Simulation summary

| Crystal | Space group | Case | Functional | Remark | Specific surface energy [J/m2] |
|---|---|---|---|---|---|
| BaYPd2Ga2 | P-3m1 | (11-20) surface, 6.8 Å film | PET-MAD-S 1.6 (machine-learned potential) | - | 1.0 |
| Al3Sc5(110) slab | P4/mmm | 8.8 Å thick layer | PET-OMAD-S (machine-learned potential) | - | 1.2 |
| SnPd8(110) slab | I4/mmm | 5.9 Å thick layer | vdW-DF-C09 | - | 2.2 |
| MnGe (manganese monogermanide) | P6/mmm | (10-10) face, 15.9 Å thick layer | optB86b-vdW | doubtful: it includes the strain energy of another functional's geometry | 1.7 |